Simulation summary

Crystal, Space group, Functional, Result
TaMnBa2O6, I4/mmm, r²SCAN+U, net magnetic moment μ 0.00 Bohr magnetons per atom
Zn3Ni2Sc, P6/mmm, r²SCAN, wavelength at the reflectance minimum 610 nm; reflectance at the local minimum of the reflection spectrum 47 %
C14H16N2S2, P2_1/c, r²SCAN+rVV10 shifted to the HSE06 gap, zero-frequency electronic refractive index 1.84; clamped-ion dielectric permittivity ε(∞) 3.39; index of refraction at 589 nm 1.89; long-wavelength birefringence 0.446; birefringence at 589 nm 0.520; constringence 21
TlTiVO6, P42nm, r²SCAN shifted to the HSE06 gap, "zero-frequency electronic refractive index 2.75; clamped-ion dielectric permittivity ε(∞) 7.57; index of refraction at 589 nm 3.12; long-wavelength birefringence 0.143; birefringence at 589 nm 0.329; E_onset (direct absorption, α = 1/μm) 2.40 eV"